First-principles data

At the r2SCAN on r2SCAN+rVV10 geometries level, a surface Mo atom (bonded to 2 O and 10 Mo, and to N of the adsorbate; 1.0 Å below the adsorbate-free surface's top heavy atom) beside intact adsorbed Hf(NEtMe)4 on Mo(110)-(2×1) with 0.5 ML of O in threefold hollow sites (at a coverage of 0.55/nm²) (remark: at best metastable, as a reacted form is lower) shows a Bader charge of Mo (ground state) of 0.71 e and a Bader charge of Mo (with the core hole, counting its charge) of 0.24 e.